Calculations on the reaction Ru(tmm)(CO)3* + O* → Ru(tmm)(CO)2* + CO2* on Ru(10-11) (tmm: trimethylenemethane) with harmonic transition-state theory on rev-vdW-DF2 (remark: this method missed its lab check on barriers; only an estimate, as no saddle converged) yield a log10(k$_{f}$/s⁻¹) at 200 °C, per site at unit coverages of -6.5, a log10(k$_{f}$/s⁻¹) at 300 °C, per site at unit coverages of -3.0, a log10(k$_{f}$/s⁻¹) at 400 °C, per site at unit coverages of -0.5 and a log10 k$_{b}$ (s⁻¹ per site, unit coverages) at 300 °C of 0.7.
With harmonic transition-state theory on rev-vdW-DF2, we obtain for the elementary step SiClI* + * → SiCl* + I* on tetragonal WSi$_{2}$(112) with Si termination (remark: this method missed its lab check on barriers; the saddle is mainly another motion than the bond's breaking) a log10(k$_{f}$/s⁻¹) at 200 °C of 11.7, a log10(k$_{f}$/s⁻¹) at 300 °C of 11.8, a log10(k$_{f}$/s⁻¹) at 400 °C of 11.9 and a log10 k$_{b}$ (s⁻¹ per site, unit coverages) at 300 °C of 9.4.
Calculations on the reaction HMe-amd* → Me-amd* + H* on Ru/Si-terminated CsCl-type RuSi(110) (HMe-amd: N,N'-dimethylacetamidine, Me-amd: N,N'-dimethylacetamidinate) with harmonic transition-state theory on rev-vdW-DF2 (remark: this method missed its lab check on barriers) yield a log10(k$_{f}$/s⁻¹) at 200 °C of 7.4, a log10(k$_{f}$/s⁻¹) at 300 °C of 8.2, a log10(k$_{f}$/s⁻¹) at 400 °C of 8.8, a log10 k$_{b}$ (s⁻¹ per site, unit coverages) at 300 °C of 4.8 and a log₁₀ of the surface reaction probability per collision from the gas phase at 300 °C of 0.0.
Calculations on the surface reaction cyclo[C(CH)CCHCHCH](ads) → CHCCHCHCHC(ads) on IrSi(011) with Si termination (b < a < c setting) with harmonic transition-state theory on optB88-vdW//rev-vdW-DF2 (remark: the same calculation in rev-vdW-DF2 missed its lab check on barriers; a much lower path may exist) yield a log10(k$_{f}$/s⁻¹) at 200 °C of -4.7, a log10(k$_{f}$/s⁻¹) at 300 °C of -1.8, a log10(k$_{f}$/s⁻¹) at 400 °C of 0.3 and a 300 °C reverse rate constant, log10(k/s⁻¹) of 5.9.
Calculations on the reaction cyclo[CCCHCHCH]* → CCHCHCHC* on Si/Ti-terminated C54-TiSi2(131) (axes a < b < c) with harmonic transition-state theory on RPBE//rev-vdW-DF2 yield a log10(k$_{f}$/s⁻¹) at 200 °C of -2.9, a log10(k$_{f}$/s⁻¹) at 300 °C of 0.0, a log10(k$_{f}$/s⁻¹) at 400 °C of 2.0 and a 300 °C reverse rate constant, log10(k/s⁻¹) of 4.2.
With harmonic transition-state theory on optB88-vdW//rev-vdW-DF2, we obtain for decomposition of adsorbed CCHCHCHCCHCHC to adsorbed CHCHCHC and adsorbed CCHCHC on the Rh(111) surface (remark: the same calculation in rev-vdW-DF2 missed its lab check on barriers) a log10(k$_{f}$/s⁻¹) at 200 °C of -0.1, a log10(k$_{f}$/s⁻¹) at 300 °C of 2.3, a log10(k$_{f}$/s⁻¹) at 400 °C of 4.1 and a log10 k$_{b}$ (s⁻¹ per site, unit coverages) at 300 °C of 4.2.
Calculations on the reaction Ti(N(CH3)2)2Cl2* → Ti(N(CH3)2)Cl2* + N(CH3)2* on Al-terminated Al3Ti(110) with harmonic transition-state theory on RPBE//rev-vdW-DF2 yield a log10(k$_{f}$/s⁻¹) at 200 °C of 8.3, a log10(k$_{f}$/s⁻¹) at 300 °C of 9.2, a log10(k$_{f}$/s⁻¹) at 400 °C of 9.9, a log10 k$_{b}$ (s⁻¹ per site, unit coverages) at 300 °C of 3.5 and a log₁₀ of the surface reaction probability per collision from the gas phase at 300 °C of -11.7.
Calculations on the reaction Ir(acac)(CO)2* + O* → Ir(acac)(CO)* + CO2* on Ir(111) precovered with 5.0 O per nm² (1.61 nm² cell, acac: acetylacetonate) with harmonic transition-state theory on optB88-vdW//rev-vdW-DF2 (remark: the same calculation in rev-vdW-DF2 missed its lab check on clean surfaces' barriers; the barrier may be too high, as the path starts above the reactants' lowest state; the barrier may be too low, as DFT didn't follow the whole path; DFT didn't follow the whole path; may be too fast, as any rise to the separated fragments isn't counted) yield a log10(k$_{f}$/s⁻¹) at 200 °C, per site at unit coverages of -7.1, a log10(k$_{f}$/s⁻¹) at 300 °C, per site at unit coverages of -3.9 and a log10(k$_{f}$/s⁻¹) at 400 °C, per site at unit coverages of -1.6.
Calculations on the splitting of cyclo[CH(SiH)CHCHCHCH] into cyclo[CH(Si)CHCHCHCH] and atomic hydrogen on silicon-terminated PtSi(011) (all species adsorbed, axes b < a < c) with harmonic transition-state theory on rev-vdW-DF2 (remark: this method missed its lab check on barriers) yield a log10(k$_{f}$/s⁻¹) at 200 °C of 8.8, a log10(k$_{f}$/s⁻¹) at 300 °C of 9.6, a log10(k$_{f}$/s⁻¹) at 400 °C of 10.1 and a log10 k$_{b}$ (s⁻¹ per site, unit coverages) at 300 °C of 7.1.
With harmonic transition-state theory on RPBE//rev-vdW-DF2, we obtain for the reaction Ni(CH2CHCH2)(Cp)* → Ni(CH2CHCH)(Cp)* + H* on Ni(111) (remark: the barrier may be too low, as DFT didn't follow the whole path; the reactant is unbound in this method, so this means little) a log10(k$_{f}$/s⁻¹) at 200 °C of 9.4, a log10(k$_{f}$/s⁻¹) at 300 °C of 9.9 and a log10(k$_{f}$/s⁻¹) at 400 °C of 10.3.
Calculations on cleavage of bromine from surface-bound AlBrCl2, with AlCl2 and Br both staying adsorbed, on Al3Ta(110) terminated by aluminum with harmonic transition-state theory on RPBE//rev-vdW-DF2 yield a log10(k$_{f}$/s⁻¹) at 200 °C of 9.0, a log10(k$_{f}$/s⁻¹) at 300 °C of 9.7, a log10(k$_{f}$/s⁻¹) at 400 °C of 10.2, a log10 k$_{b}$ (s⁻¹ per site, unit coverages) at 300 °C of 11.4 and a log₁₀ of the surface reaction probability per collision from the gas phase at 300 °C of 0.0.
Calculations on bond scission in Ta(NH$_{2}$)(HF)F$_{2}$* to give Ta(NH$_{2}$)F$_{2}$* and HF* on the N-terminated ε-TaN(10-11) slab with harmonic transition-state theory on r²SCAN+rVV10//rev-vdW-DF2 (remark: the same calculation in rev-vdW-DF2 missed its lab check on barriers; a reactant or product has no intact minimum) yield a log10(k$_{f}$/s⁻¹) at 200 °C of 11.2, a log10(k$_{f}$/s⁻¹) at 300 °C of 11.6 and a log10(k$_{f}$/s⁻¹) at 400 °C of 11.9.
Calculations on the reaction Zn(C2H5)(acac)* → Zn(acac)* + C2H5* on Mo(110) (acac: acetylacetonate) with harmonic transition-state theory on optB88-vdW//rev-vdW-DF2 (remark: the same calculation in rev-vdW-DF2 missed its lab check on barriers; a reactant or product has no intact minimum) yield a log10(k$_{f}$/s⁻¹) at 200 °C of 6.9, a log10(k$_{f}$/s⁻¹) at 300 °C of 7.6, a log10(k$_{f}$/s⁻¹) at 400 °C of 8.2 and a log₁₀ of the surface reaction probability per collision from the gas phase at 300 °C of 0.0.
Calculations on SiBrCl* dissociation to SiCl* + Br* over Si-terminated TiSi(210) (lattice constants b < c < a) with harmonic transition-state theory on rev-vdW-DF2 (remark: this method missed its lab check on barriers) yield a log10(k$_{f}$/s⁻¹) at 200 °C of 11.5, a log10(k$_{f}$/s⁻¹) at 300 °C of 11.7, a log10(k$_{f}$/s⁻¹) at 400 °C of 11.9 and a log10 k$_{b}$ (s⁻¹ per site, unit coverages) at 300 °C of 12.0.
With harmonic transition-state theory on r²SCAN+rVV10//rev-vdW-DF2, we obtain for COOH* dissociation to CO$_{2}$* + H* on Ni-terminated δ-Ni$_{2}$Si(100) (cell axes ordered b < a < c) (remark: the same calculation in rev-vdW-DF2 missed its lab check on barriers) a log10(k$_{f}$/s⁻¹) at 200 °C of 2.2, a log10(k$_{f}$/s⁻¹) at 300 °C of 4.2, a log10(k$_{f}$/s⁻¹) at 400 °C of 5.6 and a log10 k$_{b}$ (s⁻¹ per site, unit coverages) at 300 °C of 2.7.
Calculations on IrF$_{4}$(a) → IrF$_{3}$(a) + F(a) on IrAl(110)-Al/Ir with harmonic transition-state theory on optB88-vdW//rev-vdW-DF2 (remark: the same calculation in rev-vdW-DF2 missed its lab check on barriers; the saddle has no imaginary mode on a rigid slab; further bonds break past the saddle) yield a log10(k$_{f}$/s⁻¹) at 200 °C of 7.1, a log10(k$_{f}$/s⁻¹) at 300 °C of 8.3, a log10(k$_{f}$/s⁻¹) at 400 °C of 9.2 and a log10 k$_{b}$ (s⁻¹ per site, unit coverages) at 300 °C of 6.0.
With harmonic transition-state theory on optB88-vdW//rev-vdW-DF2, we obtain for *SiH$_{2}$F → *SiH$_{2}$ + *F on NbSi$_{2}$(10-12) (Si-terminated) (remark: the same calculation in rev-vdW-DF2 missed its lab check on barriers; the surface itself rearranges) a log10(k$_{f}$/s⁻¹) at 200 °C of 9.2, a log10(k$_{f}$/s⁻¹) at 300 °C of 9.8, a log10(k$_{f}$/s⁻¹) at 400 °C of 10.2 and a log10 k$_{b}$ (s⁻¹ per site, unit coverages) at 300 °C of 9.7.
With harmonic transition-state theory on RPBE//rev-vdW-DF2, we obtain for the reaction H$_{2}$O* + I* → HI* + OH* on Al-terminated γ-TiAl(110) (remark: a lower minimum lies just before the saddle) a log10(k$_{f}$/s⁻¹) at 200 °C, per site at unit coverages of 5.3, a log10(k$_{f}$/s⁻¹) at 300 °C, per site at unit coverages of 6.4 and a log10(k$_{f}$/s⁻¹) at 400 °C, per site at unit coverages of 7.1.
Calculations on *CH$_{3}$C(CH)CH$_{3}$ → *CH$_{3}$C(C)CH$_{3}$ + *H on TaSi$_{2}$(10-12) (Si-terminated) with harmonic transition-state theory on r²SCAN+rVV10//rev-vdW-DF2 (remark: the same calculation in rev-vdW-DF2 missed its lab check on barriers) yield a log10(k$_{f}$/s⁻¹) at 200 °C of 3.1, a log10(k$_{f}$/s⁻¹) at 300 °C of 4.8, a log10(k$_{f}$/s⁻¹) at 400 °C of 6.0 and a log10 k$_{b}$ (s⁻¹ per site, unit coverages) at 300 °C of 4.4.
Calculations on the reaction NiCp2* → Ni(cyclo[CCHCHCHCH])(Cp)* + H* on Ni/Si-terminated NiSi(111) with harmonic transition-state theory on r²SCAN+rVV10//rev-vdW-DF2 (remark: the same calculation in rev-vdW-DF2 missed its lab check on barriers) yield a log10(k$_{f}$/s⁻¹) at 200 °C of 4.6, a log10(k$_{f}$/s⁻¹) at 300 °C of 6.1, a log10(k$_{f}$/s⁻¹) at 400 °C of 7.1, a log10 k$_{b}$ (s⁻¹ per site, unit coverages) at 300 °C of -12.4 and a log₁₀ of the surface reaction probability per collision from the gas phase at 300 °C of 0.0.
Calculations on Al(CH$_{3}$)Cl$_{2}$(a) → Al(CH$_{3}$)Cl(a) + Cl(a) on CoAl(110)-Al/Co with harmonic transition-state theory on rev-vdW-DF2 (remark: this method missed its lab check on barriers; the saddle is mainly another motion than the bond's breaking) yield a log10(k$_{f}$/s⁻¹) at 200 °C of 12.2, a log10(k$_{f}$/s⁻¹) at 300 °C of 12.2, a log10(k$_{f}$/s⁻¹) at 400 °C of 12.2, a log10 k$_{b}$ (s⁻¹ per site, unit coverages) at 300 °C of 8.4 and a log₁₀ of the surface reaction probability per collision from the gas phase at 300 °C of 0.0.
With harmonic transition-state theory on r²SCAN+rVV10//rev-vdW-DF2, we obtain for the surface reaction Al(CH$_{3}$)$_{3}$Cl* + ScCl$_{2}$* ⟶ Al(CH$_{3}$)$_{2}$Cl* + Sc(CH$_{3}$)Cl$_{2}$* on the Al/Sc-terminated Al$_{3}$Sc(111) slab (remark: the same calculation in rev-vdW-DF2 missed its lab check on barriers; an adsorbate has partly split; the saddle is only one stage's, and another may be higher; DFT didn't follow the whole path) a log10(k$_{f}$/s⁻¹) at 200 °C, per site at unit coverages of 10.6, a log10(k$_{f}$/s⁻¹) at 300 °C, per site at unit coverages of 10.9 and a log10(k$_{f}$/s⁻¹) at 400 °C, per site at unit coverages of 11.2.
Calculations on the N$_{2}$H$_{4}$ + F → NH$_{2}$NH + HF reaction with all species adsorbed on N/Ti-terminated TiN(100) with harmonic transition-state theory on RPBE//rev-vdW-DF2 (remark: freeing the products takes more than this barrier; only an estimate, as no saddle converged; a reactant or product has no intact minimum) yield a log10(k$_{f}$/s⁻¹) at 200 °C, per site at unit coverages of 0.8, a log10(k$_{f}$/s⁻¹) at 300 °C, per site at unit coverages of 3.0 and a log10(k$_{f}$/s⁻¹) at 400 °C, per site at unit coverages of 4.6.
With harmonic transition-state theory on rev-vdW-DF2, we obtain for *CH$_{3}$C(CH)O → *CH$_{3}$C(C)O + *H over Co(0001) (remark: this method missed its lab check on barriers) a log10(k$_{f}$/s⁻¹) at 200 °C of 7.9, a log10(k$_{f}$/s⁻¹) at 300 °C of 8.9, a log10(k$_{f}$/s⁻¹) at 400 °C of 9.7 and a log10 k$_{b}$ (s⁻¹ per site, unit coverages) at 300 °C of 8.9.